{"compound": "(101) surface of α-cristobalite SiO2 with a single-silanol density of 4.9 nm⁻²", "system": "O atom (in C9H23HfN2O; bonded to C and Hf; accepting an H bond from O) of the adsorbed product of the step O-Hf(NEtMe)3* + iPrOH → O-Hf(NEtMe)2(OiPr)* + HNEtMe (earlier: Hf(NEtMe)4 binds at O-H and loses NEtMe as HNEtMe), adsorption density 0.61 nm⁻²", "method": "HSE06 ΔSCF on r2SCAN+rVV10 geometries", "remark": "its lab check passed, but had no case like this; the product may have lower forms", "binding energy Eb of the oxygen 1s level with respect to the vacuum level of the surface without adsorbates (calibrated to one measured line) [eV]": 536.49, "O 1s binding energy shift relative to the substrate peak [eV]": -1.46}
{"compound": "hydroxylated α-Al2O3(0001) (15.3 bridging OH/nm²)", "system": "surface O atom (bonded to 2 Al, and to Al of the adsorbate; accepting an H bond from O; 0.1 Å below the adsorbate-free surface's top heavy atom) beside the adsorbed product of the step O-AlMe(OiPr)* + H2O → O-Al(OH)(OiPr)* + CH4 (earlier: AlMe2(OiPr) monomer binds at O-H and loses Me as CH4), adsorption density 0.73 nm⁻²", "method": "PBEsol ΔSCF on r2SCAN+rVV10 geometries", "remark": "its lab check passed, but had no case like this; the product may have lower forms", "binding energy Eb of the oxygen 1s level with respect to the vacuum level of the surface without adsorbates (calibrated to one measured line) [eV]": 533.98, "O 1s binding energy shift relative to the substrate peak [eV]": -0.36}